formula	space group	case	method	result
3R-RhCuO2(11-20) surface	-	7.7 Å thick layer	PBEsol	work function 4.60 eV
B8As4BiSb3	I-4m2, no. 119	-	PBE	energy of formation 0.29 eV per atom